## KAg2AlF6 [R-3]
DFT-r2SCAN results
nearest-neighbour Al–F distance: 1.81 angstrom
nearest-neighbour Ag–F distance: 2.35 angstrom
nearest-neighbour K–F distance: 2.58 angstrom

## VW2 [#69]
DFT-r2SCAN results
reflectance at 450 nm: 53 %
reflectance at 550 nm: 55 %
reflectance at 633 nm: 59 %
reflectance at 650 nm: 59 %

## Nb3B4 [Immm]
DFT-r2SCAN results
400–700 nm absorption cross section per volume of a sphere in water in the small-particle limit: 14 μm²/μm³
700–1350 nm absorption cross section per volume of a sphere in water in the small-particle limit: 5.6 μm²/μm³

## HfZrSi4 [Amm2]
DFT-r2SCAN results
Zr quadrupolar coupling magnitude: 4.72 MHz
highest pure quadrupole resonance frequency of zirconium: 1.42 MHz